Calculated properties

Q: What does transition-state theory on HSE06-D3(BJ)//r2SCAN+rVV10 give for the reaction O-Co(C5H5)* + MeOH → O-Co(OMe)* + CpH (co-reactant's ligand exchange; following O-H* + CoCp2 → O-Co(C5H5)* + CpH; the grafted Co is bonded to one O and one OH of the surface) on hydroxylated α-cristobalite SiO2(101) with 4.9 single silanols per nm² (in-plane supercell area 1.63 nm²) (remark: r2SCAN+rVV10 missed its lab check on barriers; a spin crossing wasn't calculated; the products lie above the transition state; the reference surface isn't in its lowest form; the reference surface relaxed to a lower form)?
A: The base-10 logarithm of the per-site rate (s⁻¹, per free site) of barrier crossing from the gas at 1 Torr and 100 °C is -0.3, the base-10 logarithm of the per-site rate (s⁻¹, per free site) of barrier crossing from the gas at 1 Torr and 200 °C is -0.2, the base-10 logarithm of the per-site rate (s⁻¹, per free site) of barrier crossing from the gas at 1 Torr and 300 °C is 0.0 and the base-10 logarithm of the per-site rate (s⁻¹, per free site) of barrier crossing from the gas at 1 Torr and 400 °C is 0.1.